## Lu2O3 (P-3m1)
revPBE results
lowest zone-center optical phonon frequency (negative if imaginary): 97.60 cm-1

## K₂Br₃ (#167), 2 GPa
r2SCAN meta-GGA results
V/N: 31.4 Å3/atom